DFT results

[r²SCAN+rVV10] BiHgO2I (Cmcm): formation energy from the elements = -0.80 eV per atom
[r²SCAN+U] CuCo3O4 (Cmce): formation energy from the elements = -1.09 eV per atom
[r²SCAN+U] Co(ClO2)(ClO4)Cl (P-1): formation energy from the elements = -0.27 eV per atom
[r²SCAN] Mn3Ni8Cu2Ga3 (Pmmm): formation energy from the elements = -0.28 eV per atom
[r²SCAN+rVV10] Cs4CaCdSe4 (Pban): formation energy from the elements = -1.45 eV per atom
[PBE] NbMnGe (P-62m): formation energy from the elements = -0.36 eV per atom
[r²SCAN] Na3Nb4O8 (P-6m2): formation energy from the elements = -2.52 eV per atom
[HSE06] Ca2AuO2Br (R-3m): formation energy from the elements = -2.11 eV per atom
[r²SCAN0] RaSr2Cl6 (Immm): formation energy from the elements = -2.90 eV per atom
[r²SCAN] LuCuSi (P63/mmc): formation energy from the elements = -0.69 eV per atom
[HSE06] Rb2CrF4 (P4/mmm): formation energy from the elements = -2.83 eV per atom
[r²SCAN+rVV10] BaMnS2 (Cmcm): formation energy from the elements = -1.82 eV per atom
[r²SCAN+rVV10] CsAg2InSb2 (P-3m1): formation energy from the elements = -0.14 eV per atom
[r²SCAN] AgF2 (I41/a): formation energy from the elements = -1.23 eV per atom; vs expt.: AgF2 (Pbca): formation enthalpy -370 kJ/mol (298 K)
[r²SCAN+U] La2CoVO6 (P21/c): formation energy from the elements = -3.00 eV per atom
[r²SCAN] CaLa2MnO (P4/mmm): formation energy from the elements = -1.16 eV per atom
[PBEsol] NiBe3Al2 (Cmcm): formation energy from the elements = -0.28 eV per atom
[r²SCAN] FeRhSi (Pnma): formation energy from the elements = -0.49 eV per atom
[PBE] LaRhB (P63/mmc): formation energy from the elements = -0.47 eV per atom
[r²SCAN] AgAuTe4 (P2/c): formation energy from the elements = -0.09 eV per atom
[r²SCAN+U] VO2 (I4/mmm): formation energy from the elements = -2.29 eV per atom; vs expt.: VO2 (alpha, monoclinic, P21/c): formation enthalpy -717.6 kJ/mol (298 K)
[r²SCAN] KGd2N2 (I4/mmm): formation energy from the elements = -1.12 eV per atom
[r²SCAN] Cs3BaI5 (R-3c): formation energy from the elements = -1.82 eV per atom
[r²SCAN+rVV10] LiSiBO4 (I-4): formation energy from the elements = -2.81 eV per atom